Simulation summary

r2SCAN on r2SCAN+rVV10 geometries gives a free-standing (010) film of 6 cation layers cut from monoclinic (P21/c) ZrO2 (with 2 NH3 taken up on each face per 27 Å² cell) (remark: not checked against measurements) a surface energy per unit area (mean of both faces, relative to the crystal and free NH3 at 0 K) of 0.67 J m⁻², an E$_{form}$ from bulk monoclinic P21/c and free molecular NH$_{3}$ at 0 K of 187.6 meV per cation and an E$_{ads}$ per NH$_{3}$ on the clean slab (negative if exothermic) of -0.598 eV.